Simulation summary

Within PBEsol ΔSCF on r²SCAN+rVV10 geometries, an O atom (in CH3AlClO3; bonded to H and O; accepting an H bond from O, donating an H bond to O) of the adsorbed product of the step O-AlMeCl* + O3 → O-AlCl(CH2-OOOH)* (earlier: AlMe2Cl monomer binds at O-H and loses Me as CH4) on α-cristobalite SiO2(101) with 4.9 single silanols per nm² (coverage 0.61 per nm²) (remark: its lab check passed, but had no case like this; the product may have lower forms; less sure, as electrons probably drifted into a level that the hole pulls down) is found to have an O 1s BE (vs. E_vac of the adsorbate-free surface, one-point calibration to experiment) of 539.37 eV and an O 1s binding energy shift relative to the substrate peak of 1.43 eV.